{"formula": "orthorhombic ordered InTe0.5S0.5", "sg": "Pmn21, no. 31", "case": "neutral S antisite on the In site (SIn) (next to 1 In, 1 S and 2 Te), 32-atom cell, from the pure elements", "xc": "PBEsol", "formation energy [eV]": 1.73}
{"formula": "orthorhombic Rb2PdF2Cl2", "sg": "Pmm2, no. 25", "case": "neutral Cl self-interstitial (Cl_i), 28-atom cell, from the pure elements", "xc": "SevenNet-0 (machine-learned potential)", "formation energy [eV]": 0.11}
{"formula": "triclinic ordered La3SnTe1.5S0.5", "sg": "P-1, no. 2", "case": "neutral La vacancy defect (VLa) (next to 3 Sn and 3 Te), 36-atom cell, from the pure elements", "xc": "MACE-MPA-0 (machine-learned potential)", "formation energy [eV]": 3.33}
{"formula": "monoclinic ordered Ga0.75Al0.25Sb", "sg": "Pm, no. 6", "case": "neutral Sb vacancy defect (VSb) (site 2 of 4), 32-atom cell, from the pure elements", "xc": "r²SCAN", "formation energy [eV]": 3.33}
{"formula": "rhombohedral RbBrCl2", "sg": "R-3m, no. 166", "case": "neutral Cl vacancy defect (VCl), 48-atom cell, from the pure elements", "xc": "r2SCAN+D3(BJ)", "remark": "doubtful: it includes the strain energy of another functional's geometry", "formation energy [eV]": 1.44}
{"formula": "monoclinic cobalt nickel phosphide Co3NiP4", "sg": "Pm, no. 6", "case": "neutral P vacancy defect (VP) (next to 4 Co and 2 Ni), 32-atom cell, from the pure elements", "xc": "r²SCAN", "formation energy [eV]": 0.59}
{"formula": "rhombohedral yttrium zirconium tantalum nitride Y3Zr3TaN8", "sg": "R-3m, no. 166", "case": "neutral Y antisite on the Zr site (YZr), 30-atom cell, from the pure elements", "xc": "HSE06", "remark": "doubtful: it includes the strain energy of another functional's geometry", "formation energy [eV]": 0.42}
{"formula": "triclinic Sn5SiGe6", "sg": "P1, no. 1", "case": "neutral Ge antisite on the Sn site (GeSn) (next to 1 Ge, 2 Si and 1 Sn), 24-atom cell, from the pure elements", "xc": "PBEsol", "formation energy [eV]": 0.00}
{"formula": "tetragonal intermetallic NiAg2Zn5", "sg": "I4/mmm, no. 139", "case": "neutral Zn vacancy defect (VZn) (12-fold site), 32-atom cell, from the pure elements", "xc": "HSE06", "remark": "doubtful: it includes the strain energy of another functional's geometry", "formation energy [eV]": -0.06}
{"formula": "ordered Sn0.5Ge0.5Se", "case": "neutral Sn vacancy defect (VSn) (site 2 of 2) in a sheet, 32-atom cell, from the pure elements", "xc": "vdW-DF-cx", "remark": "doubtful: it includes the strain energy of another functional's geometry", "formation energy [eV]": 1.59}
{"formula": "trigonal ordered In0.5Ga0.5Se0.25Te0.75", "sg": "P3m1, no. 156", "case": "neutral In antisite on the Ga site (InGa) (next to 1 In and 3 Se), 32-atom cell, from the pure elements", "xc": "LDA", "remark": "doubtful: it includes the strain energy of another functional's geometry", "formation energy [eV]": -0.33}
{"formula": "tetragonal calcium ruthenium iridium silicide Ca2RuIr3Si4", "sg": "P-4m2, no. 115", "case": "neutral Ru vacancy defect (VRu), 40-atom cell, from the pure elements", "xc": "r²SCAN", "formation energy [eV]": 1.79}
{"formula": "triclinic indium gallium arsenide In5Ga2As7", "sg": "P1, no. 1", "case": "neutral Ga vacancy defect (VGa) (site 2 of 2), 28-atom cell, from the pure elements", "xc": "HSE06", "remark": "doubtful: it includes the strain energy of another functional's geometry", "formation energy [eV]": 4.20}
{"formula": "monoclinic ordered Mg0.2Zn0.8S0.6Te0.4", "sg": "Cm, no. 8", "case": "neutral Te vacancy defect (VTe) (next to 3 Mg and 1 Zn), 30-atom cell, from the pure elements", "xc": "r2SCAN+D3(BJ)-ATM", "formation energy [eV]": 2.19}
{"formula": "orthorhombic intermetallic HfIrRhNi", "sg": "Pmmm, no. 47", "case": "neutral Ni antisite on the Ir site (NiIr), 32-atom cell, from the pure elements", "xc": "r2SCAN+rVV10", "formation energy [eV]": 0.46}
{"formula": "Sr2LaTaO6", "sg": "P21/c", "case": "neutral Ta-on-La antisite, 40-atom cell, from the pure elements", "xc": "mBEEF", "remark": "doubtful: it includes the strain energy of another functional's geometry", "formation energy [eV]": 4.66}